Simulation summary

formula, case, method, remark, atoms-in-molecules (AIM) charge on S in the ground state [e]
OH-terminated amorphous HfO2 (6.7 OH nm⁻²), "S atom (bonded to 4 F) of intact adsorbed SF4, surface concentration Γ = 0.84 nm⁻²", r2SCAN on r2SCAN+rVV10 geometries, "one small patch, and a learned potential made the glass", 2.53